Computed values

According to HSE, Lu6IrO12 [R-3] has a magnetic moment per atom of 0.2 μB/atom.
According to HSE, a substitutional silver impurity at the mercury site (Ag<sub>Hg</sub>) (site 2 of 2) in CdHg<sub>3</sub>Te<sub>4</sub> [No. 31] (sublattice concentration 1/12) has a calculated largest energy gap near the Fermi level of 0.412 eV and a calculated HOMO-LUMO gap of 0.000 eV.
At the PET-MAD-S 1.6 (machine-learned potential) level, Sn<sub>2</sub>SeTe [No. 26] shows a compression modulus of 21 GPa.
According to GGA-PBEsol, Mn substituting for Ag (site 2 of 2) in BaAg2SnS3Se [P1] (1 in 8) has a net spin magnetisation per cell of 4.074 Bohr magnetons and a max. atomic spin moment m<sub>s</sub> of 3.686 Bohr magnetons.
According to SCAN, a substitutional manganese impurity at the aluminum site (Mn<sub>Al</sub>) in purple plague (AuAl<sub>2</sub>) [No. 225] (sublattice concentration 1/16) has a mean density of states in a window of roughly ±0.4 eV centred on E<sub>F</sub> of 0.315 states/eV per atom, a spin polarization P close to the Fermi level of -2.14 %, a net spin magnetisation per cell of 4.227 Bohr magnetons and a max. atomic spin moment m<sub>s</sub> of 4.151 Bohr magnetons.
At the AM05 level, a neutral Li interstitial in TlNiGaF6 [P312] (27-atom cell) shows a calculated largest energy gap near the Fermi level of 1.018 eV and a calculated HOMO-LUMO gap of 0.000 eV.
At the HSE level, ZnPVO<sub>5</sub> [No. 15] shows a unit-cell parameter a of 7.287 Å, a unit-cell edge length b of 8.079 Å and a lattice parameter c of 7.085 Å.
According to HSE, Na3HoCl6 [P2_1/c, #14] has a calculated bandgap of 5.7 eV.